Computed values

clean Mo(110) surface, C atom (in C4H10AlO; bonded to 3 H and C; 3.7 Å above the adsorbate-free surface's top heavy atom) of reacted AlMe2(OiPr) (split into C4H10AlO (on Mo) and CH3 (on Mo)), surface concentration Γ = 0.89 nm⁻²; r²SCAN+rVV10 (remark: other products may be lower); min. C-H bond distance 1.09 Å; d_max(C–H) 1.10 Å; d(C–C) 1.51 Å
dehydrated amorphous SiO2 with strained, exposed Si sites and 1.4 free OH/nm², C atom (in C6H16HfN2; bonded to 3 H and N; C-N 1.44 Å) of reacted Hf(NEtMe)4 (split into C6H16HfN2 (on O and Si) and 2 × C3H8N (on Si)), surface concentration Γ = 0.69 nm⁻²; r²SCAN+rVV10 (remark: one small patch, and a learned potential made the glass; the surface is metastable, as it has a lower form; other products may be lower); min. C-H bond distance 1.09 Å; d_max(C–H) 1.10 Å; Δz above the uppermost heavy atom of the adsorbate-free surface 3.3 Å
bare monoclinic HfO2(001), C atom (in C3H9Si; bonded to 3 H and Si; one of 3 alike) of reacted SiMe3Cl (split into C3H9Si (on O) and Cl (on Hf)), coverage 0.95 per nm²; r²SCAN+rVV10 (remark: the surface is metastable, as it has a lower form; other products may be lower); min. C-H bond distance 1.09 Å; d_max(C–H) 1.10 Å; r(C-Si) 1.87 Å; Δz above the uppermost heavy atom of the adsorbate-free surface 2.4 Å